- Mn5ZrO8 [C222_1, #20]: HSE06 calculated minimum vertical gap between the valence and conduction bands 1.97 eV